Calculations on Zn7Ga2 in P-31m with r2SCAN yield an interband ε2 at 3 eV of 12 and an interband ε2 at 5 eV of 1.6. Calculations on BaPt3GeP in Cmcm, orthorhombic with r2SCAN yield an interband ε2 at 3 eV of 13 and an interband ε2 at 5 eV of 6.6.